In4P3N in P-43m, No. 215 ((001) plane strained biaxially by -0.8%) was studied in DFT-PBE, where its energy difference ΔE with respect to the unstrained lattice equals 0.931 meV atom⁻¹ and its average in-plane stress (tensile positive) equals -0.756 GPa.

GaZn3 in Immm, No. 71 ((001) plane strained biaxially by +1%) was studied in MACE-MPA-0 (machine-learned potential), where its energy difference ΔE with respect to the unstrained lattice equals 0.607 meV atom⁻¹ and its average in-plane stress (tensile positive) equals 0.553 GPa.

Within DFT-r2SCAN, ordered Zn0.5Cd0.5Ge0.5Si0.5O3 in R3, No. 146 (uniaxial [0001] strain of +1%) is found to have an energy difference ΔE with respect to the unstrained lattice of 0.494 meV atom⁻¹ and a σ (uniaxial, tension positive) of 1.837 GPa.

Nb2SrBa3O9 in P-3m1, No. 164 (uniaxial [0001] strain of +2%) was studied in DFT-PBEsol, where its energy difference ΔE with respect to the unstrained lattice equals 1.255 meV atom⁻¹ and its σ (uniaxial, tension positive) equals 1.453 GPa.

NaYAsBr in R3m (+2% biaxial strain in the (0001) plane) was studied in DFT-r2SCAN, where its energy difference ΔE with respect to the unstrained lattice equals 5.673 meV atom⁻¹ and its average in-plane stress (tensile positive) equals 1.623 GPa.

ordered W0.75Mo0.25S2 in Imm2, No. 44 (shear strain of +0.75% between the [100] and [010] directions) was studied in PET-MAD-S 1.6+D3(BJ) (machine-learned potential), where its energy difference ΔE with respect to the unstrained lattice equals 0.044 meV atom⁻¹ and its shearing stress equals 0.122 GPa.

Within PET-OMat-S+D3(BJ) (machine-learned potential), ordered Hf0.75Zr0.25O2 in P-42m, No. 111 (-3% [001] uniaxial strain, lateral dimensions fixed) is found to have an energy difference ΔE with respect to the unstrained lattice of 10.08 meV atom⁻¹ and a σ (uniaxial, tension positive) of -10.28 GPa.

Fe3RuSi4 in R3, No. 146 ((0001) plane strained biaxially by -0.5%) was studied in DFT-PBEsol, where its energy difference ΔE with respect to the unstrained lattice equals 0.873 meV atom⁻¹ and its average in-plane stress (tensile positive) equals -2.393 GPa.

Al2ScLaO6 in P-3m1, No. 164 (+1% biaxial (10-10) strain at constant perpendicular cell length) was studied in PET-OMat-S (machine-learned potential), where its energy difference ΔE with respect to the unstrained lattice equals 2.824 meV atom⁻¹ and its average in-plane stress (tensile positive) equals 3.634 GPa.

Within optB88-vdW, ordered Sc0.5Ga0.5N in P4/mmm, No. 123 (uniaxial [110] strain of +0.8%) is found to have an energy difference ΔE with respect to the unstrained lattice of 0.540 meV atom⁻¹ and a σ (uniaxial, tension positive) of 2.162 GPa.

Within DFT-PBEsol, ordered InP0.5As0.5 in P-4m2, No. 115 (shear strain of +3.6% between the [110] and [001] directions) is found to have an energy difference ΔE with respect to the unstrained lattice of 4.131 meV atom⁻¹ and a shearing stress of 1.388 GPa.

Na3As in Fm-3m, No. 225 (-1.5% [110] uniaxial strain, lateral dimensions fixed) was studied in SevenNet-0+D3(BJ) (machine-learned potential), where its energy difference ΔE with respect to the unstrained lattice equals 0.728 meV atom⁻¹ and its σ (uniaxial, tension positive) equals -0.745 GPa.

Sn2PbBaO6 in Amm2, No. 38 ((001) plane strained biaxially by -1%) was studied in DFT-r2SCAN, where its energy difference ΔE with respect to the unstrained lattice equals 2.830 meV atom⁻¹ and its average in-plane stress (tensile positive) equals -3.311 GPa.

Within PET-MAD-S 1.6 (machine-learned potential), SnSi2 in I-4m2, No. 119 ((110) plane strained biaxially by +0.8%) is found to have an energy difference ΔE with respect to the unstrained lattice of 1.012 meV atom⁻¹ and an average in-plane stress (tensile positive) of 0.818 GPa.

Within PET-OMAD-S (machine-learned potential), a free-standing 2D crystal of Ge5SiP6 (biaxial strain ε∥ = +4.8%) is found to have an energy difference ΔE with respect to the unstrained lattice of 38.60 meV atom⁻¹ and a mean in-plane stress (σxx + σyy)/2 (negative in compression) of 3.700 N/m.

Within DFT-PBE, Al2YLaO6 in P4/mmm, No. 123 (shear strain of +1.5% between the [110] and [001] directions) is found to have an energy difference ΔE with respect to the unstrained lattice of 1.087 meV atom⁻¹ and a shearing stress of 2.169 GPa.